## a-InGaZnO₄ at a low density of 5.24 g/cm³, O vacancy (charge +1; the missing O was bonded to 2 Ga and 1 Zn; nearest metals Ga at 1.7 Å, Ga at 1.8 Å, Zn at 3.3 Å, Ga at 3.9 Å and In at 3.9 Å)
HSE06 results
remark: not checked against measurements; a learned potential made the glass
energy with respect to the mean of the two adjacent charge states (positive means this state is never stable): 0.41 eV